Relaxed structures from a DFT study of Ge on Al's site at the 1/2⟨110⟩ 60° dislocation in Al (Fm-3m)

They can include metastable forms and reference structures, such as a clean host or a free molecule. Learned potentials proposed many of the starting structures, and made any amorphous part.

The defect in the dipole's cell (Al629Ge), relaxed in PBEsol with the first 423 atoms held:
630
Lattice="43.3893 0 -0.7098 1.2841 27.7781 0.7352 0 0 8.5178" pbc="T T T"
Al 42.283 10.453 -0.291
Al 39.009 12.646 -0.262
Al 24.313 5.518 -0.17
Al 40.767 8.048 -0.192
Al 37.442 10.248 -0.186
Al 34.174 12.468 -0.155
Al 36.067 0.99 -0.058
Al 32.639 3.179 -0.118
Al 37.671 3.33 -0.068
Al 29.294 5.449 -0.14
Al 34.268 5.519 -0.109
Al 39.254 5.678 -0.104
Al 26.018 7.792 -0.125
Al 30.944 7.769 -0.119
Al 21.109 7.94 -0.125
Al 35.867 7.873 -0.133
Al 27.684 10.086 -0.096
Al 32.569 10.109 -0.125
Al 22.811 10.21 -0.08
Al 41.154 1.187 -0.003
Al 42.734 3.523 -0.03
Al 2.209 8.272 0.344
Al 3.698 10.674 0.251
Al 0.896 5.864 0.652
Al 2.873 1.386 0.794
Al 4.491 3.717 0.83
Al 39.265 24.295 0.781
Al 44.328 24.488 0.819
Al 40.845 26.63 0.753
Al 41.233 19.77 0.943
Al 42.745 22.14 0.854
Al 8.019 1.49 0.991
Al 42.991 15.171 1.014
Al 39.718 17.365 1.043
Al 13.153 1.408 1.09
Al 9.747 3.768 1.118
Al 6.125 5.994 1.135
Al 41.42 12.756 1.096
Al 38.171 14.949 1.142
Al 14.944 3.61 1.175
Al 21.814 5.596 1.242
Al 43.195 8.152 1.166
Al 39.868 10.345 1.187
Al 36.594 12.546 1.214
Al 35.153 3.246 1.332
Al 26.805 5.466 1.262
Al 31.78 5.468 1.298
Al 36.758 5.592 1.316
Al 16.768 5.804 1.251
Al 41.759 5.77 1.322
Al 11.492 6.012 1.274
Al 28.48 7.762 1.299
Al 33.406 7.808 1.298
Al 23.559 7.853 1.292
Al 18.676 8.045 1.302
Al 38.322 7.954 1.264
Al 13.914 8.303 1.338
Al 25.244 10.131 1.331
Al 30.127 10.079 1.312
Al 35.008 10.167 1.269
Al 38.609 1.086 1.392
Al 40.196 3.424 1.367
Al 9.278 8.399 1.398
Al 20.391 10.314 1.353
Al 15.6 10.571 1.396
Al 17.28 12.84 1.433
Al 10.841 10.766 1.463
Al 12.485 13.056 1.479
Al 14.131 15.335 1.505
Al 9.285 15.421 1.545
Al 15.8 17.611 1.541
Al 2.543 26.828 1.519
Al 4.59 8.361 1.597
Al 6.091 10.733 1.584
Al 7.673 13.087 1.55
Al 4.438 15.35 1.617
Al 1.169 17.57 1.647
Al 6.042 17.709 1.586
Al 10.927 17.733 1.557
Al 2.744 19.945 1.594
Al 12.593 20.028 1.586
Al 7.667 20.05 1.58
Al 4.342 22.299 1.57
Al 14.298 22.302 1.631
Al 9.317 22.37 1.6
Al 5.97 24.639 1.578
Al 7.621 26.969 1.622
Al 2.851 12.971 1.67
Al 10.992 24.67 1.651
Al 12.698 26.944 1.728
Al 1.298 10.569 1.763
Al 1.9 3.621 2.147
Al 38.295 26.529 2.14
Al 0.314 1.288 2.159
Al 3.465 5.945 2.217
Al 41.802 24.394 2.223
Al 43.389 26.731 2.198
Al 5.437 1.463 2.298
Al 43.678 19.864 2.326
Al 40.24 22.048 2.268
Al 7.12 3.751 2.441
Al 43.83 12.869 2.449
Al 42.132 17.473 2.403
Al 38.805 19.665 2.425
Al 15.714 1.298 2.523
Al 10.59 1.477 2.476
Al 42.283 10.453 2.548
Al 40.58 15.061 2.495
Al 17.508 3.488 2.596
Al 12.357 3.721 2.583
Al 40.767 8.048 2.648
Al 39.009 12.646 2.577
Al 32.639 3.179 2.722
Al 29.294 5.449 2.7
Al 24.312 5.518 2.669
Al 34.268 5.519 2.73
Al 19.304 5.694 2.663
Al 39.254 5.678 2.736
Al 14.176 5.92 2.684
Al 8.78 6.023 2.666
Al 26.018 7.792 2.714
Al 30.943 7.769 2.72
Al 21.109 7.94 2.714
Al 35.867 7.873 2.706
Al 16.274 8.166 2.736
Al 27.684 10.086 2.743
Al 32.569 10.109 2.714
Al 37.442 10.248 2.653
Al 34.174 12.468 2.684
Al 36.067 0.99 2.781
Al 41.154 1.187 2.837
Al 37.671 3.33 2.771
Al 42.734 3.523 2.809
Al 11.592 8.408 2.785
Al 22.811 10.21 2.76
Al 17.988 10.436 2.791
Al 13.221 10.698 2.846
Al 19.672 12.708 2.832
Al 6.946 8.365 2.88
Al 8.466 10.761 2.934
Al 14.886 12.964 2.875
Al 10.078 13.096 2.929
Al 16.541 15.235 2.907
Al 11.711 15.399 2.942
Al 5.264 13.044 3.023
Al 6.861 15.402 2.995
Al 3.602 17.651 3.031
Al 8.484 17.739 2.988
Al 13.367 17.689 2.969
Al 5.204 20.01 3.003
Al 15.051 19.967 3.008
Al 10.131 20.057 3.002
Al 1.852 22.226 2.984
Al 6.83 22.35 3.002
Al 11.806 22.353 3.037
Al 3.457 24.572 2.968
Al 8.481 24.676 3.034
Al 5.082 26.911 2.983
Al 3.698 10.674 3.091
Al 2.017 15.271 3.087
Al 13.506 24.626 3.097
Al 10.161 26.978 3.105
Al 2.209 8.272 3.184
Al 15.237 26.868 3.173
Al 0.896 5.864 3.491
Al 2.873 1.386 3.633
Al 39.265 24.295 3.62
Al 40.845 26.63 3.592
Al 4.491 3.717 3.669
Al 42.745 22.14 3.694
Al 44.328 24.488 3.658
Al 8.019 1.49 3.83
Al 41.233 19.77 3.782
Al 13.153 1.408 3.929
Al 41.42 12.756 3.935
Al 42.991 15.171 3.853
Al 39.718 17.365 3.882
Al 14.944 3.61 4.014
Al 9.747 3.768 3.958
Al 6.125 5.994 3.974
Al 43.195 8.152 4.005
Al 39.868 10.345 4.027
Al 38.171 14.949 3.981
Al 26.805 5.466 4.102
Al 31.78 5.468 4.137
Al 21.814 5.596 4.082
Al 16.768 5.804 4.09
Al 11.492 6.012 4.114
Al 28.48 7.762 4.138
Al 33.406 7.808 4.137
Al 23.559 7.853 4.131
Al 18.676 8.045 4.142
Al 38.322 7.954 4.104
Al 35.008 10.167 4.108
Al 36.594 12.546 4.053
Al 38.609 1.086 4.231
Al 35.153 3.246 4.171
Al 40.196 3.424 4.206
Al 36.758 5.592 4.155
Al 41.759 5.77 4.161
Al 13.914 8.303 4.177
Al 9.278 8.399 4.238
Al 25.244 10.131 4.17
Al 30.127 10.079 4.152
Al 20.391 10.314 4.192
Al 15.6 10.571 4.235
Al 10.841 10.766 4.302
Al 17.28 12.84 4.272
Al 12.485 13.056 4.318
Al 14.131 15.335 4.344
Al 4.59 8.361 4.436
Al 6.091 10.733 4.423
Al 7.673 13.087 4.389
Al 9.285 15.421 4.384
Al 15.8 17.611 4.38
Al 6.042 17.709 4.425
Al 10.927 17.733 4.397
Al 2.744 19.945 4.433
Al 12.593 20.028 4.425
Al 7.667 20.05 4.419
Al 4.342 22.299 4.409
Al 9.317 22.37 4.44
Al 5.97 24.639 4.417
Al 2.543 26.828 4.358
Al 2.851 12.971 4.509
Al 4.438 15.35 4.456
Al 1.169 17.57 4.487
Al 14.298 22.302 4.47
Al 10.992 24.67 4.49
Al 7.621 26.969 4.461
Al 1.298 10.569 4.602
Al 12.698 26.944 4.567
Al 0.314 1.288 4.998
Al 1.9 3.621 4.986
Al 38.295 26.529 4.98
Al 43.389 26.731 5.037
Al 5.437 1.463 5.137
Al 3.465 5.945 5.056
Al 40.24 22.048 5.107
Al 41.802 24.394 5.062
Al 42.132 17.473 5.243
Al 43.678 19.864 5.165
Al 10.59 1.477 5.316
Al 7.12 3.751 5.281
Al 43.83 12.869 5.289
Al 40.58 15.061 5.334
Al 38.805 19.665 5.265
Al 15.714 1.298 5.362
Al 17.508 3.488 5.436
Al 12.357 3.721 5.422
Al 42.283 10.453 5.387
Al 39.009 12.646 5.417
Al 29.294 5.449 5.539
Al 24.312 5.518 5.508
Al 19.304 5.694 5.502
Al 14.176 5.92 5.523
Al 8.78 6.023 5.506
Al 35.867 7.873 5.545
Al 40.767 8.048 5.487
Al 37.442 10.248 5.493
Al 34.174 12.468 5.523
Al 36.067 0.99 5.62
Al 32.639 3.179 5.561
Al 37.671 3.33 5.61
Al 42.734 3.523 5.648
Al 34.268 5.519 5.57
Al 39.254 5.678 5.575
Al 26.018 7.792 5.553
Al 30.944 7.769 5.56
Al 21.109 7.94 5.553
Al 16.274 8.166 5.576
Al 11.592 8.408 5.624
Al 27.684 10.086 5.582
Al 32.569 10.109 5.554
Al 22.811 10.21 5.599
Al 17.988 10.436 5.63
Al 41.154 1.187 5.676
Al 6.946 8.365 5.72
Al 13.221 10.698 5.685
Al 19.672 12.708 5.671
Al 14.886 12.964 5.714
Al 16.541 15.235 5.746
Al 8.466 10.761 5.773
Al 10.078 13.096 5.768
Al 6.861 15.402 5.835
Al 11.711 15.399 5.781
Al 8.484 17.739 5.827
Al 13.367 17.689 5.809
Al 5.204 20.01 5.842
Al 15.051 19.967 5.847
Al 10.131 20.057 5.841
Al 1.852 22.226 5.823
Al 6.83 22.35 5.841
Al 3.457 24.572 5.807
Al 5.082 26.911 5.823
Al 3.698 10.674 5.93
Al 5.264 13.044 5.863
Al 2.017 15.271 5.926
Al 3.602 17.651 5.871
Al 11.806 22.353 5.877
Al 13.506 24.626 5.936
Al 8.481 24.676 5.873
Al 10.161 26.978 5.945
Al 2.209 8.272 6.023
Al 15.237 26.868 6.012
Al 0.896 5.864 6.33
Al 40.845 26.63 6.432
Al 2.873 1.386 6.472
Al 4.491 3.717 6.508
Al 42.745 22.14 6.533
Al 39.265 24.295 6.459
Al 44.328 24.488 6.497
Al 41.233 19.77 6.622
Al 8.019 1.49 6.669
Al 42.991 15.171 6.692
Al 39.718 17.365 6.722
Al 13.153 1.408 6.769
Al 9.747 3.768 6.797
Al 6.125 5.994 6.814
Al 43.195 8.152 6.845
Al 41.42 12.756 6.775
Al 38.171 14.949 6.82
Al 14.944 3.61 6.853
Al 26.805 5.466 6.941
Al 21.814 5.596 6.921
Al 16.768 5.804 6.929
Al 38.322 7.954 6.943
Al 35.008 10.167 6.948
Al 39.868 10.345 6.866
Al 36.594 12.546 6.893
Al 35.153 3.246 7.01
Al 40.196 3.424 7.046
Al 31.78 5.468 6.976
Al 36.758 5.592 6.995
Al 41.759 5.77 7
Al 11.493 6.012 6.953
Al 28.48 7.762 6.977
Al 33.406 7.808 6.976
Al 23.559 7.853 6.971
Al 18.676 8.045 6.981
Al 13.914 8.303 7.016
Al 25.244 10.131 7.01
Al 30.127 10.079 6.991
Al 20.391 10.314 7.032
Al 38.609 1.086 7.071
Al 9.278 8.399 7.077
Al 15.6 10.571 7.074
Al 10.841 10.766 7.142
Al 17.28 12.84 7.112
Al 7.673 13.087 7.228
Al 12.485 13.056 7.157
Al 14.131 15.335 7.183
Al 9.285 15.421 7.223
Al 15.8 17.611 7.219
Al 10.927 17.733 7.236
Al 4.342 22.299 7.248
Al 2.543 26.828 7.197
Al 4.59 8.361 7.275
Al 6.091 10.733 7.262
Al 2.851 12.971 7.348
Al 4.438 15.35 7.295
Al 1.169 17.57 7.326
Al 6.042 17.709 7.265
Al 2.744 19.945 7.273
Al 12.593 20.028 7.264
Al 7.667 20.05 7.258
Al 14.298 22.302 7.31
Al 9.317 22.37 7.279
Al 5.97 24.639 7.256
Al 10.992 24.67 7.33
Al 7.621 26.969 7.301
Al 1.298 10.569 7.442
Al 12.698 26.944 7.406
Al 0.314 1.288 7.838
Al 1.9 3.621 7.826
Al 38.295 26.529 7.819
Al 3.465 5.945 7.895
Al 40.24 22.048 7.947
Al 41.802 24.394 7.901
Al 43.389 26.731 7.876
Al 5.437 1.463 7.977
Al 43.678 19.864 8.005
Al 7.12 3.751 8.12
Al 43.83 12.869 8.128
Al 42.132 17.473 8.082
Al 38.805 19.665 8.104
Al 15.714 1.298 8.202
Al 10.59 1.477 8.155
Al 40.58 15.061 8.174
Al 17.508 3.488 8.275
Al 12.357 3.721 8.262
Al 19.304 5.694 8.341
Al 8.78 6.023 8.345
Al 14.176 5.92 8.362
Al 16.274 8.166 8.415
Al 11.592 8.408 8.464
Al 17.988 10.436 8.47
Al 13.221 10.698 8.524
Al 19.672 12.708 8.511
Al 6.946 8.365 8.559
Al 8.466 10.761 8.613
Al 14.886 12.964 8.553
Al 10.078 13.096 8.607
Al 16.541 15.235 8.586
Al 11.711 15.399 8.621
Al 13.367 17.689 8.648
Al 3.457 24.572 8.647
Al 5.264 13.044 8.702
Al 6.861 15.402 8.674
Al 3.602 17.651 8.71
Al 8.484 17.739 8.667
Al 5.204 20.01 8.681
Al 15.051 19.967 8.687
Al 10.131 20.057 8.68
Al 1.852 22.226 8.663
Al 6.83 22.35 8.681
Al 11.806 22.353 8.716
Al 8.481 24.676 8.713
Al 5.082 26.911 8.662
Al 2.017 15.271 8.766
Al 13.506 24.626 8.776
Al 10.161 26.978 8.784
Al 15.237 26.868 8.852
Al 25.914 0.872 -0.262
Al 20.827 1.058 -0.303
Al 30.991 0.852 -0.157
Al 27.618 3.149 -0.188
Al 22.584 3.271 -0.232
Al 29.325 12.398 -0.084
Al 30.937 14.732 -0.09
Al 24.48 12.485 -0.044
Al 26.126 14.76 -0.018
Al 29.345 19.407 0.058
Ge 27.115 21.87 0.204
Al 32.52 21.824 0.344
Al 23.668 24.206 0.288
Al 28.894 24.046 0.356
Al 25.458 26.414 0.376
Al 30.598 26.33 0.48
Al 34.134 24.107 0.638
Al 35.74 26.435 0.669
Al 37.715 21.954 0.812
Al 23.373 0.953 1.13
Al 18.274 1.176 1.109
Al 36.402 19.547 1.115
Al 28.451 0.84 1.201
Al 25.106 3.193 1.205
Al 20.054 3.373 1.179
Al 34.913 17.143 1.209
Al 33.531 0.909 1.319
Al 30.129 3.143 1.268
Al 31.75 12.416 1.305
Al 33.347 14.774 1.277
Al 26.901 12.42 1.358
Al 22.07 12.584 1.393
Al 28.533 14.722 1.371
Al 23.724 14.855 1.425
Al 30.143 17.055 1.366
Al 31.671 19.445 1.415
Al 18.939 15.112 1.468
Al 25.389 17.118 1.454
Al 20.622 17.382 1.508
Al 27.015 19.438 1.497
Al 22.329 19.65 1.564
Al 17.5 19.881 1.586
Al 29.887 21.794 1.642
Al 24.418 21.894 1.614
Al 19.304 22.127 1.638
Al 26.241 24.117 1.744
Al 21.104 24.331 1.704
Al 16.027 24.55 1.694
Al 28.025 26.337 1.83
Al 22.899 26.521 1.78
Al 17.784 26.762 1.766
Al 31.518 24.075 1.873
Al 33.18 26.361 2.009
Al 35.15 21.873 2.093
Al 36.711 24.197 2.156
Al 20.827 1.059 2.536
Al 37.314 17.248 2.537
Al 25.916 0.873 2.578
Al 22.584 3.272 2.607
Al 35.761 14.846 2.631
Al 30.99 0.851 2.682
Al 27.619 3.149 2.653
Al 32.519 17.083 2.716
Al 34.02 19.455 2.701
Al 29.326 12.398 2.756
Al 24.481 12.485 2.795
Al 30.938 14.732 2.751
Al 26.128 14.766 2.821
Al 27.766 17.065 2.832
Al 21.331 14.981 2.867
Al 23.01 17.25 2.902
Al 18.219 17.506 2.947
Al 29.323 19.431 2.891
Al 24.698 19.519 2.954
Al 19.933 19.775 2.998
Al 27.129 21.821 3.048
Al 21.84 22.015 3.05
Al 16.795 22.225 3.058
Al 23.663 24.21 3.131
Al 18.557 24.449 3.121
Al 32.495 21.823 3.183
Al 28.874 24.05 3.189
Al 25.456 26.417 3.219
Al 20.337 26.644 3.192
Al 30.595 26.327 3.318
Al 34.122 24.102 3.478
Al 35.738 26.433 3.509
Al 37.716 21.953 3.65
Al 18.273 1.177 3.949
Al 28.45 0.838 4.039
Al 23.373 0.954 3.969
Al 25.106 3.193 4.045
Al 20.054 3.372 4.019
Al 34.913 17.143 4.048
Al 36.403 19.545 3.954
Al 30.129 3.143 4.107
Al 31.75 12.417 4.145
Al 33.348 14.773 4.116
Al 33.529 0.907 4.158
Al 26.901 12.42 4.197
Al 22.071 12.585 4.232
Al 28.533 14.726 4.21
Al 30.141 17.063 4.203
Al 23.724 14.856 4.264
Al 18.939 15.112 4.307
Al 25.388 17.122 4.291
Al 20.622 17.382 4.347
Al 27.016 19.411 4.346
Al 31.657 19.45 4.255
Al 22.337 19.652 4.401
Al 17.499 19.88 4.425
Al 29.837 21.798 4.481
Al 24.433 21.9 4.455
Al 19.303 22.127 4.476
Al 21.099 24.333 4.544
Al 16.027 24.549 4.533
Al 26.251 24.103 4.57
Al 22.894 26.522 4.62
Al 17.785 26.762 4.605
Al 31.492 24.065 4.712
Al 28.023 26.337 4.673
Al 33.175 26.355 4.848
Al 35.154 21.872 4.931
Al 36.714 24.198 4.994
Al 25.915 0.872 5.418
Al 20.826 1.058 5.375
Al 22.584 3.272 5.447
Al 37.314 17.248 5.376
Al 30.99 0.849 5.521
Al 27.618 3.149 5.491
Al 35.761 14.846 5.469
Al 34.019 19.455 5.536
Al 29.326 12.398 5.594
Al 24.48 12.485 5.633
Al 30.938 14.733 5.589
Al 32.518 17.083 5.553
Al 26.127 14.765 5.659
Al 21.332 14.98 5.706
Al 27.767 17.06 5.676
Al 23.01 17.249 5.741
Al 29.323 19.431 5.744
Al 18.219 17.506 5.786
Al 24.698 19.518 5.799
Al 19.932 19.774 5.835
Al 27.124 21.806 5.864
Al 21.838 22.015 5.887
Al 16.795 22.225 5.897
Al 32.499 21.826 6.02
Al 28.869 24.045 6.038
Al 23.666 24.208 5.966
Al 18.556 24.449 5.961
Al 20.337 26.644 6.032
Al 25.456 26.417 6.054
Al 30.592 26.324 6.159
Al 34.13 24.102 6.316
Al 35.739 26.433 6.347
Al 37.718 21.953 6.49
Al 23.373 0.954 6.81
Al 18.274 1.176 6.789
Al 36.402 19.545 6.792
Al 28.449 0.839 6.879
Al 30.129 3.142 6.947
Al 25.105 3.193 6.884
Al 20.053 3.373 6.858
Al 34.913 17.142 6.886
Al 33.53 0.909 6.997
Al 26.901 12.421 7.037
Al 31.75 12.417 6.984
Al 28.533 14.725 7.049
Al 33.347 14.773 6.955
Al 30.142 17.059 7.043
Al 22.07 12.584 7.071
Al 23.724 14.855 7.103
Al 18.938 15.112 7.146
Al 25.387 17.117 7.129
Al 31.67 19.445 7.089
Al 20.621 17.382 7.186
Al 27.013 19.416 7.199
Al 22.328 19.65 7.238
Al 17.5 19.881 7.264
Al 29.875 21.792 7.324
Al 24.409 21.887 7.295
Al 19.304 22.127 7.315
Al 26.238 24.106 7.397
Al 21.105 24.331 7.383
Al 16.026 24.55 7.372
Al 17.785 26.762 7.445
Al 28.022 26.332 7.514
Al 22.9 26.52 7.459
Al 31.515 24.071 7.554
Al 33.18 26.359 7.686
Al 35.157 21.872 7.771
Al 36.713 24.198 7.833
Al 37.313 17.249 8.215
Al 35.761 14.847 8.309
Al 32.521 17.081 8.393
Al 34.023 19.451 8.376
Al 21.33 14.977 8.545
Al 27.766 17.052 8.515
Al 23.007 17.243 8.581
Al 18.219 17.506 8.625
Al 24.677 19.493 8.636
Al 19.929 19.773 8.675
Al 21.833 22.012 8.728
Al 16.796 22.225 8.736
Al 18.558 24.448 8.799
Al 20.339 26.643 8.87
